Calculations on cubic ZnMn2S4 (Fd-3m) with r2SCAN meta-GGA yield a net magnetization of 1.14 μB/atom.

With r2SCAN+D4, we obtain for rhombohedral Sb2AsSe2 (R-3m) a net magnetization of 0.00 μB/atom.

With r2SCAN+rVV10, we obtain for CdCl2-type nickel chloride (R-3m) a net magnetization of 0.00 μB/atom.

With r2SCAN meta-GGA, we obtain for orthorhombic NiAu3O6 (Cmmm) a net magnetization of 0.00 μB/atom.

Calculations on orthorhombic Cs2Zn3Te4 (Ibam) with r2SCAN meta-GGA yield a net magnetization of 0.00 μB/atom.

Calculations on monoclinic Sc3Se4 (C2/m) with r2SCAN meta-GGA yield a net magnetization of 0.00 μB/atom.

Calculations on K2LiAlP2 (Ibam) with HSE06+D3 yield a net magnetization of 0.00 μB/atom.

Calculations on triclinic CaRuO4 (P-1) with r2SCAN meta-GGA yield a net magnetization of 0.00 μB/atom.

With optB86b-vdW, we obtain for orthorhombic germanium selenide (Cmcm) a net magnetization of 0.00 μB/atom.

With r2SCAN+rVV10, we obtain for orthorhombic VWSe4 (Pmmn) a net magnetization of 0.00 μB/atom.

With r2SCAN meta-GGA, we obtain for tetragonal La3Cr2N6 (I4/mmm) a net magnetization of 0.00 μB/atom.

With r2SCAN meta-GGA, we obtain for orthorhombic BaPdAl (Pbcm) a net magnetization of 0.00 μB/atom.

Calculations on tetragonal CuHg2BS4 (I-4) with r2SCAN+rVV10 yield a net magnetization of 0.00 μB/atom.

With r2SCAN meta-GGA, we obtain for rhombohedral copper(I) hexafluoroantimonate (R-3) a net magnetization of 0.00 μB/atom.

With GGA-PBEsol, we obtain for monoclinic MnIn17Al18P36 (Pm) (remark: the magnetic order is undecided) a net magnetization of 0.06 μB/atom.

Calculations on rhombohedral Ba2Mg17 (R-3m) with r2SCAN+rVV10 yield a net magnetization of 0.00 μB/atom.